At the r2SCAN+rVV10 with HSE06 band edges level, Mo in an interstitial position in wurtzite CdSe (remark: a lower state may be missing; an unsure finite-size correction) shows a zero-phonon line energy E_ZPL for capture of a hole by the defect with charge +2 of 0.84 eV, a d_FC (hole capture, initial charge state +2) of 0.72 eV, a mean phonon energy ħω for hole capture at q = +2 of 14 meV, a lower-bound estimate of the Huang–Rhys parameter S for hole trapping in charge state +2 of 52.6 and a classical activation energy for non-radiative capture of a hole by the defect with charge +2 of 0.01 eV.

At the HSE06 level, C in an interstitial position in zinc-blende GaAs (remark: a lower state may be missing; this method missed its lab check on levels) shows a zero-phonon line for electron capture in charge state +1 of 0.80 eV and an E_rel (e⁻ capture at q = +1) of 0.77 eV.

At the HSE06 level, Ta in an interstitial position in m-HfO2 (remark: a lower state may be missing; this method missed its lab check on levels) shows a zero-phonon line energy E_ZPL for capture of a hole by the defect with charge +3 of 3.05 eV, a d_FC (hole capture, initial charge state +3) of 0.94 eV, a mean phonon energy ħω for hole capture at q = +3 of 65 meV, a lower-bound estimate of the Huang–Rhys parameter S for hole trapping in charge state +3 of 14.6, a classical activation energy for non-radiative capture of a hole by the defect with charge +3 of 1.18 eV and an emission maximum assuming radiative hole capture by a center of charge +3 of 2.11 eV.

At the DD-RSH-CAM level, a Be substitutional in cubic diamond (C) shows a zero-phonon line for electron capture in charge state -1 of 3.23 eV, an E_rel (e⁻ capture at q = -1) of 0.30 eV, an avg. phonon energy (e⁻ capture at q = -1) of 138 meV, a S (Huang–Rhys, lower bound) for e⁻ capture at q = -1 of 2.2, a classical ΔE_b for nonradiative electron capture at charge -1 of 7.06 eV and a luminescence peak if a centre of charge -1 captures an electron radiatively of 2.93 eV.

According to DD-RSH-CAM, a Ta-for-Zr substitution in polar orthorhombic ZrO2 (remark: this method missed its lab check on levels) has a zero-phonon line energy E_ZPL for capture of a hole by the defect with charge 0 of 5.29 eV, a d_FC (hole capture, initial charge state 0) of 1.04 eV, a mean phonon energy ħω for hole capture at q = 0 of 79 meV, a lower-bound estimate of the Huang–Rhys parameter S for hole trapping in charge state 0 of 13.2, a classical activation energy for non-radiative capture of a hole by the defect with charge 0 of 4.33 eV and an emission maximum assuming radiative hole capture by a center of charge 0 of 4.25 eV.

At the HSE06 level, Ba on Ga's site in wurtzite GaN (P63mc) (remark: not checked against measurements) shows a zero-phonon line for electron capture in charge state 0 of 2.20 eV, an E_rel (e⁻ capture at q = 0) of 0.67 eV, an avg. phonon energy (e⁻ capture at q = 0) of 51 meV, a S (Huang–Rhys, lower bound) for e⁻ capture at q = 0 of 13.2, a classical ΔE_b for nonradiative electron capture at charge 0 of 0.86 eV and a luminescence peak if a centre of charge 0 captures an electron radiatively of 1.52 eV.

At the r2SCAN+rVV10 with HSE06 band edges level, Pt on Mo's site in 2H-MoS2 (P63/mmc) shows a zero-phonon line for electron capture in charge state 0 of 0.74 eV, an E_rel (e⁻ capture at q = 0) of 0.16 eV, an avg. phonon energy (e⁻ capture at q = 0) of 24 meV, a S (Huang–Rhys, lower bound) for e⁻ capture at q = 0 of 6.6, a classical ΔE_b for nonradiative electron capture at charge 0 of 0.54 eV and a PL FWHM (300 K, electron capture, initial charge 0) of 0.22 eV.

According to DD-RSH-CAM, Ag on Ga's site in ZnInGaO4 (R3m) has a zero-phonon line energy E_ZPL for capture of a hole by the defect with charge -1 of 2.42 eV, a d_FC (hole capture, initial charge state -1) of 0.97 eV, a mean phonon energy ħω for hole capture at q = -1 of 63 meV, a lower-bound estimate of the Huang–Rhys parameter S for hole trapping in charge state -1 of 15.4, a classical activation energy for non-radiative capture of a hole by the defect with charge -1 of 0.54 eV and an emission maximum assuming radiative hole capture by a center of charge -1 of 1.45 eV.

At the r2SCAN with HSE06 band edges level, interstitial W in InAl7N8 (Cm) (an ordered alloy) (remark: a lower state may be missing; an unsure finite-size correction) shows a zero-phonon line for electron capture in charge state +3 of 2.43 eV, an E_rel (e⁻ capture at q = +3) of 0.58 eV, an avg. phonon energy (e⁻ capture at q = +3) of 79 meV, a S (Huang–Rhys, lower bound) for e⁻ capture at q = +3 of 7.4, a classical ΔE_b for nonradiative electron capture at charge +3 of 1.48 eV and a PL FWHM (300 K, electron capture, initial charge +3) of 0.53 eV.

According to r2SCAN+rVV10 with HSE06 band edges, an Y-for-Mo substitution in 2H-MoSe2 (P6_3/mmc, #194) (remark: the carriers may be the host's own; this method missed its lab check on levels) has a zero-phonon line for electron capture in charge state 0 of 1.05 eV, an E_rel (e⁻ capture at q = 0) of 0.02 eV and a PL FWHM (300 K, electron capture, initial charge 0) of 0.08 eV.

According to HSE06, Cr in an interstitial position in triclinic Ge4Se3S (P-1, #2) (alloy with an ordered atomic arrangement) (remark: a lower state may be missing; this method missed its lab check on levels) has a zero-phonon line for electron capture in charge state +2 of 0.79 eV.

At the r2SCAN with HSE06 band edges level, W in an interstitial position in zinc-blende CdS (F-43m, #216) (remark: a lower state may be missing; an unsure finite-size correction) shows a zero-phonon line for electron capture in charge state +4 of 1.16 eV, an E_rel (e⁻ capture at q = +4) of 0.34 eV, an avg. phonon energy (e⁻ capture at q = +4) of 22 meV, a S (Huang–Rhys, lower bound) for e⁻ capture at q = +4 of 15.8, a classical ΔE_b for nonradiative electron capture at charge +4 of 0.48 eV and a PL FWHM (300 K, electron capture, initial charge +4) of 0.32 eV.